Within DFT (PBEsol), TiO2 (anatase, 8 f.u.) with 2 of the Ti sites occupied by Er and 1 of the O sites vacant (lowest-energy config. found, stress σ = 0, s.g. P1, ideal anatase axes a ≤ b) (remark: not checked against measurements; the anatase cell is probably only metastable) is found to have a mean Born effective charge Z*_aa of Er of 4.26 e, a mean erbium dynamical effective charge along the b axis of 3.90 e, a mean Born effective charge Z*_cc of Er of 4.32 e, a mean Born effective charge Z*_aa of Ti of 5.09 e, a mean titanium dynamical effective charge along the b axis of 4.98 e and a mean Born effective charge Z*_cc of Ti of 5.05 e.